Calculated properties

We ran rev-vdW-DF2 on NH on Ir(111) and found that its shortest bond from adsorbate N to surface Ir is 2.02 Å and its N-H bond length within the adsorbate is 1.02 Å.